ZnInSnN3 (C222) by r²SCAN -> formation energy per atom -0.07 eV/atom
Mn3Fe2Se6 (C222) by r²SCAN -> volume per atom 24.6 Å³ per atom
Mg2Ir2Sn (P4/mbm) by r²SCAN -> D_calc 10.74 g/cc, formation energy with respect to competing phases 225 meV atom⁻¹, crystal binding energy relative to isolated atoms 4.40 eV/atom, D(EF) 0.39 per eV per atom
NaLuO2 (R-3m) by HSE -> calculated direct band gap 5.69 eV
HfBe2 (I4_1/amd) by r²SCAN -> volume per atom 13.1 Å³ per atom
Tl4CdF6 (I4/mmm) by DD-RSH-CAM with spin-orbit coupling -> calculated band gap 4.50 eV
K3LuBr6 (P-31c) by r2SCAN+rVV10 -> D_calc 3.40 g/cc, formation energy with respect to competing phases 31 meV atom⁻¹, crystal binding energy relative to isolated atoms 3.64 eV/atom
LuSiB (P-6m2) by r²SCAN -> D_calc 8.46 g/cc, formation energy with respect to competing phases -7 meV atom⁻¹, crystal binding energy relative to isolated atoms 5.75 eV/atom, D(EF) 0.15 per eV per atom
Tl2Cd3Te4 (Ibam) by r2SCAN+rVV10 -> formation energy per atom -0.40 eV/atom
BaSn2Sb2 (R-3m) by r²SCAN -> total magnetic moment per atom 0.00 μ_B/atom
Hg3OCl (I2_13) by HSE -> calculated band gap 1.55 eV
MgMn2Ni4Al (I41/amd) by r²SCAN -> volume per atom 12.4 Å³ per atom